Computed values

Formula & Method & Remark & Reaction energy at infinite separation of the adsorbed species [eV] \\
\hline
decomposition of chemisorbed or physisorbed Al(C₂H₅)₂Cl to surface-bound Al(C₂H₅)₂ and Cl on Al/Sc-terminated Al₃Sc(111) & rev-vdW-DF2 & this method puts whole depositions too far uphill & -0.07 \\